Crystal, System, Method, Remark, Result
interstitial O close to the a-Al2O3/(-201)-oriented β-Ga2O3 interface, "4.2 Å into the β-Ga2O3 from interface 1, bonded to 2 O at charge +2, bonded to 3 Ga at charge -2", HSE, one site in one model; a metastable level; this method missed its lab check, (0/-1) CTL referenced to the VBM of β-Ga2O3 3.49 eV; transition level below conduction band of β-Ga2O3 (0/-1) 0.70 eV; (0/-1) charge transition level above the VBM of amorphous Al2O3 2.80 eV; (0/-1) charge transition level below the CBM of amorphous Al2O3 2.64 eV
V_O + H near the interface of amorphous SiO2 on beta-Ga2O3(-201), 1.0 Å into the β-Ga2O3 from interface 1, HSE, one site in one model; the passivant doesn't stay bonded at the defect; an unsure charge correction; its depth differs with its charge; this method missed its lab check, (+3/+1) CTL referenced to the VBM of β-Ga2O3 2.86 eV